optB86b-vdW on r2SCAN geometries run on Ti2AlN (No. 194), Be on the N site (remark: not checked against measurements) finished: E_sol(Be) vs. bulk Be and N2 = 5.71 eV
PBEsol on r2SCAN geometries run on W (tungsten) (No. 223), substitutional Ga, lowest-energy inequivalent site (remark: not checked against measurements) finished: heat of solution of Ga from bulk gallium = 0.49 eV
RPBE on r2SCAN geometries run on an extra Hf atom in amorphous WSi2, relaxed from the largest voids, mean over sites (remark: not checked against measurements; a learned potential made the glass) finished: insertion energy relative to bulk Hf = -1.11 eV
RPBE on r2SCAN geometries run on Ni2Si (dinickel silicide) (No. 62), K on the Ni site, most stable of the symmetry-inequivalent sites, chemical-potential limits from the pure elements or the onset of spontaneous vacancies, other compounds neglected (remark: not checked against measurements) finished: dissolution energy of K from bulk K (Ni-rich) = 6.11 eV, dissolution energy of K from bulk K (Si-rich) = 5.34 eV
PBEsol on r2SCAN geometries run on TiB2 (P6/mmm), La on Ti's site (remark: not checked against measurements; may not be converged with the cell's size) finished: solution energy of La relative to bulk La and bulk Ti = 7.36 eV
PBEsol on r2SCAN geometries run on Ti3SiC2 (titanium silicon carbide) (No. 194), Hf on the Si site (remark: not checked against measurements) finished: solution energy of Hf relative to bulk Hf and bulk Si = 1.79 eV
PBE0-D3(BJ) on r2SCAN+rVV10 geometries run on amorphous-phase GeS2, one Xe atom, site of lowest insertion energy in one supercell, nearest atom of the unperturbed glass 3.11 Å from its center, tightest contact Xe–Ge 3.43 Å (remark: not checked against measurements; a learned potential made the glass) finished: incorporation energy relative to the isolated gas species (negative if bound) = -0.18 eV
optB86b-vdW on r2SCAN geometries run on HfB2 (P6/mmm), Be on Hf's site, rich limits set by the pure elements or spontaneous vacancies, ignoring other compounds (remark: not checked against measurements; may not be converged with the cell's size) finished: dissolution energy of Be from bulk Be (Hf-rich) = 4.27 eV, dissolution energy of Be from bulk Be (B-rich) = 1.14 eV
r2SCAN run on Ni atom dissolved interstitially in amorphous TiSi2O6, charge state 0, averaged over the lowest-energy site in each cell (remark: not checked against measurements; a learned potential made the glass; an electronic state is unsure) finished: insertion energy relative to bulk Ni = 1.51 eV, E_sol (ref. free Ni atom) = -3.08 eV
r2SCAN run on RhSi (rhodium silicide) (No. 62), Ti on the Rh site (remark: not checked against measurements) finished: solution energy of Ti relative to bulk Ti and bulk Rh = 1.06 eV
optB86b-vdW on r2SCAN geometries run on MoP (molybdenum phosphide) (No. 187), Au in an interstitial position (remark: not checked against measurements; it pushes an atom of P off its site) finished: heat of solution of Au from bulk gold = 7.03 eV
PBEsol on r2SCAN geometries run on RuTi (No. 221), Ge on the Ti site, element-rich limits at μi = μi(pure element) or where a vacancy formation energy reaches zero, other compounds neglected (remark: not checked against measurements) finished: dissolution energy of Ge from bulk Ge (Ru-rich) = -1.24 eV, dissolution energy of Ge from bulk Ge (Ti-rich) = 0.27 eV
RPBE on rescaled r2SCAN geometries run on Pd (palladium) (No. 225), P–vacancy complex, P coordinated by 8 Pd, vacancy formation energy included, P from PH3 releasing H2 (remark: not checked against measurements; run without spin, though r2SCAN would give the crystal moments) finished: dissolution energy neglecting zero-point vibrations = -0.74 eV, impurity solution energy after r2SCAN zero-point correction = -0.94 eV
DD-PBE0 on r2SCAN geometries run on Rh atom dissolved interstitially in amorphous Y2Si2O7, charge state q = -1, electron chemical potential at midgap, average over the cells' most stable sites (remark: not checked against measurements; a learned potential made the glass) finished: E_sol (ref. free Rh atom) = -0.65 eV
PBEsol on rescaled r2SCAN geometries run on TaB2 (tantalum diboride) (No. 191), V_Ta–C complex, C coordinated by 3 B, host B off-site, including the vacancy formation energy, C supplied by CH4 with H2 given off, μ_Ta of elemental Ta (remark: not checked against measurements; the real crystal is probably full of vacancies, unlike this ideal one) finished: dissolution energy neglecting zero-point vibrations = 6.45 eV, impurity solution energy after r2SCAN zero-point correction = 5.93 eV
optB86b-vdW on r2SCAN geometries run on Ta2AlC (No. 194), Ge on the Ta site (remark: not checked against measurements) finished: solution energy of Ge relative to bulk Ge and bulk Ta = 3.97 eV
HSE06 on r2SCAN geometries run on Ge atom dissolved interstitially in amorphous Si4O5N2, charge state q = +1, electron chemical potential at midgap, average over the cells' most stable sites (remark: not checked against measurements; a learned potential made the glass; charge or spin leaves the guest in some cells) finished: E_sol (ref. free Ge atom) = -1.74 eV
r2SCAN run on TaN (tantalum nitride) (No. 187), Sn on the N site (remark: not checked against measurements; may not be converged with the cell's size) finished: E_sol(Sn) vs. bulk Sn and N2 = 12.51 eV
PBEsol on rescaled r2SCAN geometries run on Mo2C (Pbcn), interstitial F, most stable site, F taken from HF with release of H2 (remark: not checked against measurements) finished: dissolution energy neglecting zero-point vibrations = 3.63 eV, impurity solution energy after r2SCAN zero-point correction = 3.58 eV
r2SCAN+rVV10 on rescaled r2SCAN geometries run on Ta4N5 (I4/m), C trapped at a vacancy of Ta, C next to 1 N, host N displaced off the lattice sites, including the vacancy's formation, C taken from diamond, removed Ta referred to the pure element (remark: not checked against measurements; a site further from the vacancy may bind it more) finished: dissolution energy neglecting zero-point vibrations = 5.18 eV
PBEsol on r2SCAN geometries run on AuAl2 (purple plague) (No. 225), Sb on the Au site, element-rich limits at μi = μi(pure element) or where a vacancy formation energy reaches zero, other compounds neglected (remark: not checked against measurements) finished: dissolution energy of Sb from bulk Sb (Au-rich) = 2.05 eV, dissolution energy of Sb from bulk Sb (Al-rich) = 0.69 eV
r2SCAN run on Hf atom dissolved interstitially in amorphous TaB2, largest interstitial voids as initial sites, relaxed, arithmetic mean over sites (remark: not checked against measurements; a learned potential made the glass; the glass settled further at some sites) finished: insertion energy relative to bulk Hf = -0.45 eV
r2SCAN run on ScAl (No. 221), Cd on the Al site (remark: not checked against measurements) finished: solution energy of Cd relative to bulk Cd and bulk Al = 0.33 eV
PBEsol on rescaled r2SCAN geometries run on Au (gold) (No. 225), F–vacancy complex, vacancy creation plus F insertion from a F2 gas reservoir, F–Au coordination number 12 (remark: not checked against measurements; it has a very soft mode at the vacancy, so its vibrations are rough) finished: impurity solution energy after r2SCAN zero-point correction = -0.67 eV
r2SCAN run on CoSi2 (Fm-3m), Re on Co's site (remark: not checked against measurements) finished: solution energy of Re relative to bulk Re and bulk Co = 2.22 eV
optB86b-vdW on r2SCAN geometries run on TiN (titanium nitride) (No. 225), Ca on the Ti site (remark: not checked against measurements) finished: solution energy of Ca relative to bulk Ca and bulk Ti = 2.17 eV
r2SCAN run on Na atom dissolved interstitially in amorphous Ru50Ti50, largest interstitial voids as initial sites, relaxed, arithmetic mean over sites (remark: not checked against measurements; a learned potential made the glass) finished: insertion energy relative to bulk Na = 2.68 eV, solution energy at the saddle point of the lowest-barrier hop, relative to bulk Na = 3.45 eV
r2SCAN on r2SCAN+rVV10 geometries run on amorphous-phase Ta2O5, one triplet O2 molecule, most favorable site in one cell, center to nearest glass atom 3.24 Å before insertion, shortest contact after insertion 2.95 Å for O–O (remark: not checked against measurements; a learned potential made the glass; the search can miss sites where the gas takes an electron or reacts) finished: incorporation energy relative to the isolated gas species (negative if bound) = -0.09 eV
optB86b-vdW on r2SCAN geometries run on Ru2Al3 (No. 139), In on the Ru site (remark: not checked against measurements) finished: solution energy of In relative to bulk In and bulk Ru = 2.49 eV
r2SCAN run on HfN (Fm-3m), interstitial Ga (remark: not checked against measurements; it pushes an atom of N off its site) finished: heat of solution of Ga from bulk gallium = 8.43 eV
r2SCAN run on WC (tungsten carbide) (No. 187), F in an interstitial position, F absorbed from F2 gas into its preferred site, coordinated to 3 W and 6 C (remark: not checked against measurements) finished: dissolution energy neglecting zero-point vibrations = 2.29 eV, zero-point-corrected energy of solution ΔE_sol = 2.39 eV
PBEsol on r2SCAN geometries run on a-SiO2 with one OH per six Si and one extra Rh atom, charge state q = +3, electron chemical potential at midgap, average over the cells' most stable sites (remark: not checked against measurements; the glass is a bond-switching model) finished: insertion energy relative to bulk Rh = 9.70 eV, E_sol (ref. free Rh atom) = 3.03 eV